Calculated properties

tetragonal InPtPd2 intermetallic (No. 123) by PBEsol => resistivity times mean free path, ρλ (mean over directions) 9.992 10⁻¹⁶ Ω m², resistivity times mean free path, ρλ (in the basal plane) 11.17 10⁻¹⁶ Ω m², resistivity times mean free path, ρλ (along c) 8.253 10⁻¹⁶ Ω m², Poisson's ratio (Hill average) 0.361, longitudinal speed of sound in a polycrystal 4.411 km/s, transverse speed of sound in a polycrystal 2.054 km/s
orthorhombic cesium rubidium silver fluoride (Cs2RbAgF4) (No. 71) by PBEsol (remark: doubtful: the cell and its end members may not have kept one structure) => energy of mixing from Cs3AgF4 and Rb3AgF4 in the Immm structure 15.04 meV/atom
cubic BaZrO3 (Pm-3m), +3% shear strain between [110] and [001] by r2SCAN+D3(BJ)-ATM => lowest optical phonon at the zone centre (negative if imaginary) 94.80 cm⁻¹, mean electronic relative permittivity 4.488, long-wavelength refractive index (mean over directions) 2.118; vs expt.: unstrained BaZrO3 (Pm-3m): electronic permittivity 4
orthorhombic Mn2Co3Tl intermetallic (No. 65) by r2SCAN => volume 13.5 Å³/atom
tetragonal CaCo2Si2N (No. 139) by LDA (remark: doubtful: it includes the strain energy of another functional's geometry) => energy of formation -0.93 eV/atom
trigonal VTiSiC3 (No. 156) by PBEsol => lowest optical phonon at the zone centre (negative if imaginary) 96.93 cm⁻¹
ZrHfSe2Te2 (P2/m) by r2SCAN+D3(BJ) => calculated band gap 0.00 eV
orthorhombic Ti6Nb2VZn3 intermetallic (No. 65) by r2SCAN => density of states within about 0.4 eV of the Fermi level 1.258 states/eV per atom
trigonal RbInAsH (No. 156) by PET-OMat-S (machine-learned potential) => elastic constant C44 15.99 GPa, Poisson's ratio (Hill average) 0.234, longitudinal speed of sound in a polycrystal 3.368 km/s, transverse speed of sound in a polycrystal 1.984 km/s, elastic Debye temperature 217.5 K
monoclinic K3NaN4Br2 (No. 8), at the lattice parameters of K3NaN4Cl2 by r2SCAN+SOC => density of states within about 0.2 eV of the Fermi level 0.490 states/eV per atom
ZrRhAl5 (P4/mmm) by r2SCAN => lattice constant a 4.180 Å, lattice constant c 6.754 Å, density 4.630 g/cm³, mean distance to the nearest neighbour 2.611 Å
monoclinic CdSnSiO5 (No. 15) by LDA (remark: doubtful: it includes the strain energy of another functional's geometry) => energy of formation -2.23 eV/atom
CaGa2B2O7 (R32), at 2 GPa by HISS => volume 13.4 Å³/atom
rhombohedral magnesium mercury zinc oxide (Mg2HgZn2O5) (No. 160), at 12 GPa by r2SCAN (remark: without LO-TO splitting) => top optical phonon 684 cm-1
rhombohedral calcium lanthanum tin oxide (CaLa2SnO6) (No. 146) by HSE06+BSE => refractive index at 589 nm with excitons 2.084
Ag2SO2 (Fdd2) by AM05 (remark: doubtful: it includes the strain energy of another functional's geometry) => energy of mixing from Ag2O3 and Ag2S3 in the Fdd2 structure 52.74 meV/atom
tetragonal SrZrRh2 intermetallic (No. 123) by r2SCAN => density of states within about 0.2 eV of the Fermi level 0.395 states/eV per atom, mean Fermi velocity 5.287 10⁵ m/s
Cu2ZnSiS2Te2 (Fmm2) by r2SCAN => volume 22.0 Å³/atom
tetragonal molybdenum boride (MoB2) (No. 141), at the lattice parameters of TaB2 by PBEsol (remark: doubtful) => resistivity from phonons at 300 K (in the basal plane) 57.45 μΩ cm, resistivity from phonons at 300 K (along c) 109.2 μΩ cm, electron-phonon coupling constant λ 2.775, electrons' mean free path at 300 K 1.085 nm; vs expt.: unstrained MoB2 (hexagonal, P6/mmm): resistivity 45 μΩ cm; unstrained MoB2 (phase not stated): resistivity 45 μΩ cm (293 K)
tetragonal zirconium copper sulfide (ZrCu3S4) (No. 121) by vdW-DF3-opt2 => volume 19.2 Å³/atom
monoclinic magnesium nickel nitride (Mg2NiN2) (No. 12), +3% (001) biaxial strain, out-of-plane dimension fixed by PBEsol => density of states within about 0.2 eV of the Fermi level 0.229 states/eV per atom, energy relative to the unstrained cell 17.13 meV/atom, mean in-plane stress, positive in tension 7.250 GPa
orthorhombic Cd5STe4 (No. 44) by MACE-MPA-0 (machine-learned potential) => energy of formation -0.51 eV/atom
orthorhombic gold tin antimonide (AuSnSb2) (No. 65) by HISS => calculated band gap 0.00 eV
monoclinic Ni2AgAu intermetallic (No. 10) by PBEsol => energy of formation 0.21 eV/atom
Cd3NCl2I (Pm) by LDA (remark: doubtful: it includes the strain energy of another functional's geometry) => energy of formation -0.56 eV/atom
tetragonal BeAg2GeSe4 (No. 82) by PET-OMat-S (machine-learned potential) (remark: without LO-TO splitting) => top optical phonon 451 cm-1
TaAgAl (Imma) by HSE06 => energy of formation 0.00 eV/atom
monoclinic radium yttrium bismuth oxide (Ra2YBiO6) (No. 12) by HSE06 => calculated smallest direct gap 3.646 eV
monoclinic cesium iodide (CsI2) (No. 12), +2% (100) biaxial strain by PBEsol (remark: without LO-TO splitting) => top optical phonon 159 cm-1
trigonal Pd2Mg3 intermetallic (No. 164) by SG4 => bulk modulus 75 GPa
NaAgAl2S4 (I-4), +1% biaxial strain in the (001) plane by r2SCAN => lowest optical phonon at the zone centre (negative if imaginary) 60.35 cm⁻¹
Ce2O2Se (P-3m1), on the lattice of Ce2O2S by PBEsol => lowest optical phonon at the zone centre (negative if imaginary) 118.3 cm⁻¹